{"compound": "Cs2P3(111)", "space_group": "Fmmm", "system": "terminated by Cs over P, Cs and P, from the bulk band edges", "method": "r2SCAN+rVV10", "EA [eV]": 1.51}
{"compound": "tetragonal perovskite BaTiO3(110)", "system": "terminated by half a layer of O over BaTiO, from the bulk band edges", "measured": "BaTiO3 (P4mm): electron affinity = 3.82 eV", "method": "r²SCAN", "EA [eV]": 3.79}
{"compound": "Ca2Sb2O7", "space_group": "Imma", "system": "(110) surface, ending in half a plane of O over O and 2 O, from the bulk band edges", "method": "r²SCAN", "EA [eV]": 4.46}
{"compound": "Mg(BF4)F", "space_group": "C2/c", "system": "(100) surface, ending in F over MgBF3, from the bulk band edges", "method": "HSE06", "EA [eV]": 1.07}
{"compound": "La3Os2O10", "space_group": "C2/m", "system": "(111) surface, ending in half a plane of O over O, La, OsO, O and O, from the bulk band edges", "method": "r²SCAN", "EA [eV]": 4.71}
{"compound": "YGaF6(100)", "space_group": "Fm-3m", "system": "terminated by F over YGaF4, from the bulk band edges", "method": "r²SCAN", "EA [eV]": 3.07}
{"compound": "chalcopyrite CuGaSe2(101)", "space_group": "I-42d", "system": "terminated by Cu over Se and Cu, from the bulk band edges", "measured": "CuGaSe2 (I-42d): electron affinity = 4 eV", "method": "r²SCAN", "EA [eV]": 4.43}
{"compound": "Sr3V2H2O5(101)", "space_group": "Immm", "system": "terminated by H over Sr and H, from the bulk band edges", "method": "r²SCAN", "EA [eV]": 1.53}
{"compound": "La3ONSe2", "space_group": "C2/m", "system": "(20-1) surface, ending in O over La, from the bulk band edges", "method": "HSE06", "EA [eV]": 2.20}
{"compound": "Ag2SnTeS2(010)", "space_group": "Imm2", "system": "terminated by Ag over S, from the bulk band edges", "method": "r2SCAN+rVV10", "EA [eV]": 4.96}
{"compound": "BaMoO4", "space_group": "I41/amd", "system": "(110) surface, ending in 2 O over BaMo, from the bulk band edges", "method": "HSE06", "EA [eV]": 3.06}
{"compound": "UH12C8O6(111)", "space_group": "P-1", "system": "terminated by O (out of CO) over H, C, O, H, HCO, C (out of CO) and H, from the bulk band edges", "method": "r2SCAN+rVV10", "EA [eV]": 5.95}
{"compound": "CoSn2O5(100)", "space_group": "Cmcm", "system": "terminated by half a layer of CoSn2O5 over CoSn2O5, from the bulk band edges", "method": "r2SCAN+U", "EA [eV]": 4.31}
{"compound": "CaFeGaO4(001)", "space_group": "Cmcm", "system": "terminated by half a layer of CaO2 over FeGaO2, CaO2, FeGaO2, CaO2, FeGaO2, CaO2 and FeGaO2, from the bulk band edges", "method": "r2SCAN+U", "EA [eV]": 1.55}
{"compound": "Hf2Pd2InSb(101)", "space_group": "I-42d", "system": "terminated by half a layer of Pd over HfSb, from the bulk band edges", "method": "r²SCAN", "EA [eV]": 3.70}
{"compound": "SrAgAs(0001)", "space_group": "P63/mmc", "system": "terminated by half a layer of Sr over AgAs, from the bulk band edges", "method": "r²SCAN", "remark": "The ionisation energy lies outside the usual range, so it may be wrong", "EA [eV]": 1.18}
{"compound": "α-MnSe(311)", "space_group": "Fm-3m", "system": "terminated by half a layer of Se over Mn, from the bulk band edges", "method": "HSE06", "EA [eV]": 3.31}
{"compound": "BaGe7P12(10-11)", "space_group": "R-3", "system": "terminated by Ba over Ge, from the bulk band edges", "method": "HSE06", "EA [eV]": 2.08}
{"compound": "MnTi4(PO4)6(0001)", "space_group": "R-3", "system": "terminated by Ti over 3 O, from the bulk band edges", "method": "r2SCAN+U", "EA [eV]": 5.26}
{"compound": "CoPO3F·3H2O(11-1)", "space_group": "P-1", "system": "terminated by 2 O over 2 H, from the bulk band edges", "method": "r2SCAN+U+rVV10", "EA [eV]": 3.45}
{"compound": "Be4Te3Se", "space_group": "P-4m2", "system": "(001) surface, ending in half a plane of Be over Te, Be, Te, Be and Te, from the bulk band edges", "method": "HSE06", "EA [eV]": 2.85}
{"compound": "dittmarite-type KMgPO4·H2O(100)", "system": "terminated by O over H, from the bulk band edges", "method": "r²SCAN", "EA [eV]": 0.94}
{"compound": "ZnC4N6(001)", "space_group": "Pnma", "system": "terminated by N (out of C2N) over 2 C (out of C2N) and N, from the bulk band edges", "method": "r2SCAN+rVV10", "EA [eV]": 2.05}
{"compound": "MgNiO3(010)", "space_group": "Pnma", "system": "terminated by MgO over O, from the bulk band edges", "method": "HSE06", "EA [eV]": 5.23}